We ran HSE06 on tetragonal LaPd2Al2 [P4/nmm, #129] (r2SCAN-relaxed structure) and found that its mean Fermi velocity vF is 5.59 ×10⁵ m/s.